RPBE predicts that a (110) slab of FeRu2Ta [Fm-3m] (slab: large) has an adsorption energy of H by RPBE of -0.65 eV.